Calculated properties

Formula & Space group & Case & Method & Remark & Result \\
\hline
lone copper adatom at an A step on Cu(111) whose edge has indium in every second site & - & - & RPBE & the same calculation in r2SCAN+rVV10 missed its lab check on barriers; the adatom is metastable, as it's lower once it enters or rearranges the surface; the added element's arrangement is assumed & hopping barrier on the upper terrace 0.052 eV; hopping barrier along the step's foot 0.262 eV; barrier for descending the step by a hop, from its upper edge 0.453 eV; Ehrlich-Schwoebel barrier by a hop (descent saddle less terrace saddle) 0.322 eV; barrier for descending the step by exchange, from its upper edge 0.180 eV; Ehrlich-Schwoebel barrier by exchange (descent saddle less terrace saddle) 0.049 eV \\
electron-impact cracking of SnOF2 gas to SnOF⁺ + F + 2e⁻ & - & - & PBE0-D3(BJ)//ωB97X-D3(BJ) & not checked against measurements; a ground state's spin is unsure & thermochemical threshold energy at 0 K 13.67 eV \\
amorphous phase of HfSiO4 & - & reaction Si-O + H2 → Si-H + H-O of one molecule with one Si-O bond, at one 1.59 Å bond picked for a low transition state, with the attacked Si bonded to 4 O, and the leaving O to 1 Si and 1 Hf at an angle of 103° to the bond, in the product & r²SCAN+rVV10 & a learned potential made the glass; other bonds change too; the attacked bond doesn't fully break & distance from the attacked Si to the leaving O 1.72 Å; distance from the attacked Si to the molecule's attacking H 1.54 Å; distance from the molecule's attacking H to the transferred H 2.28 Å; distance from the leaving O to the transferred H 0.97 Å \\
In2O3 (amorphous) & - & O atom (bonded to 3 In; 3.06 Å from the defect) at an O vacancy (charge +2; the missing O was bonded to 3 In; nearest metals In at 2.5 Å, In at 2.9 Å, In at 3.2 Å, In at 3.6 Å and In at 3.8 Å) & r2SCAN & not checked against measurements; a learned potential made the glass; includes a lasting rearrangement of the glass; without the cell's charged background, about 0.2 eV higher per unit of positive charge; with the core hole its sign may differ & initial-state O 1s binding-energy shift (relative to its element's mean in the defect-free film) -0.63 eV; initial-state O 1s binding-energy shift (relative to the same atom without the defect) -0.08 eV \\
aqueous Si-O scission with the H3PO4/H3O⁺ pair as the etchant (Si(OSiH3)2(OH)-OSiH3 cluster for SiO2) & - & microsolvated by 3 additional H2O, c(preassociated etchant) = 1 mol/L, associative path & PBE0-D3(BJ)/SMD//B3LYP-D4 & this method missed its lab check; the change with temperature is unreliable & log10 of the Eyring rate per bond in s⁻¹ (80 °C, 1 mol/L of preassociated etchant) 0.8; log10 of the Eyring rate per bond in s⁻¹ (160 °C, 1 mol/L of preassociated etchant) 0.9 \\
hydroxylated α-cristobalite SiO2(101) with 4.9 single silanols per nm² & - & reaction O-H* + SiMe(OMe)3 → O-SiMe(OMe)2* + MeOH (first ligand exchange), lateral cell area of 1.63 nm² & r²SCAN+rVV10 & - & zero-point correction to the activation barrier (from the adsorbed state) -0.12 eV; zero-point correction to the transition-state energy (relative to the separated reactants) -0.12 eV; zero-point correction to the adsorption energy before reaction 0.00 eV; zero-point correction to the reaction energy (from the separated reactants to the separated products) -0.03 eV \\
ZnO & - & Se_{O}, charge +2, atom: O with 1 Se at 1.94 Å and 3 Zn at 2.02 to 2.12 Å, 1.9 Å from the defect & HSE06 ΔSCF on r²SCAN geometries & such values missed their lab check & core-level O 1s binding-energy shift (relative to the perfect crystal) 2.03 eV \\
4H-SiC(0001) with bilayer-height steps and H termination away from the reaction site & - & reaction SiH2Cl2(g) → SiHCl2* + H* (dissociative adsorption; SiHCl2 goes to the C atom and H to the Si atom) at an atom of a step's edge and a top atom bonded to it (bare C and bare Si), lateral cell area of 2.62 nm² & r²SCAN+rVV10 & - & Si-C distance at the transition state (a bond that the reaction forms) 2.79 Å; H-Si distance at the transition state (a bond that the reaction forms) 1.77 Å; Si-H distance at the transition state (a bond that the reaction breaks) 1.58 Å; lower bound on the transition state's imaginary frequency 117 cm-1 \\
gaseous CoI & - & - & ωB97M-V//PBE0-D3(BJ) & spin-orbit coupling is treated only roughly & energy of the broken-symmetry singlet relative to the triplet 75.6 kJ/mol \\
2H-MoS2 & P63/mmc & C on Mo's site & DD-RSH-CAM & - & zero phonon line (electron capture at charge 0) 0.99 eV; relaxation energy (electron capture at charge 0) 0.08 eV; mean phonon energy (electron capture at charge 0) 31 meV; lower bound on the Huang Rhys factor (electron capture at charge 0) 2.5; classical barrier to nonradiative capture (electron capture at charge 0) 2.69 eV; emission peak if radiative (electron capture at charge 0) 0.91 eV \\
Hf(NEtMe)4 adsorbed on bare β-Ga2O3(010) & - & intact molecule, surface coverage 0.49 nm^-2 & RPBE-D3//r²SCAN+rVV10 & not checked against measurements; partly dissociated, with a bond stretched by over 18%; the surface is metastable, as it has a lower form; a bond of the surface opens & adsorption energy (negative if bound) -4.03 eV \\
LiNbO3 & R3c & LiNbO3-type structure, in shear on (0001) along [1-100], other stresses relaxed & r2SCAN & - & strain energy (at 15% shear strain) 37.4 meV/atom; strain energy (at 15.8% shear strain) 40.5 meV/atom; strain energy (at 16.6% shear strain) 44.0 meV/atom; strain energy (at 17.5% shear strain) 47.3 meV/atom \\